DFT results

crystal	symmetry	functional	remark	formation energy referenced to the P4/mmm phases of WMoPt4 and CrMoPt4 [meV per atom]
CrWMo2Pt8	I4/mmm	r2SCAN	doubtful: the cell and its end members may not have kept one structure	-37.89